DFT results

Q: What does r²SCAN+SOC give for the (001) surface of Y<sub>2</sub>GaTe [Cmcm] (4.1 Å film) (remark: doubtful: it includes the strain energy of another functional's geometry)?
A: The surface energy σ is 0.99 J/m2.

Task: estimate the DFT (r2SCAN) result for neutral V<sub>In</sub> (9-fold site) in IrIn<sub>5</sub> [I4/mcm] (24-atom cell, Ir-rich) (remark: doubtful).
Answer: E<sub>f</sub> 0.03 eV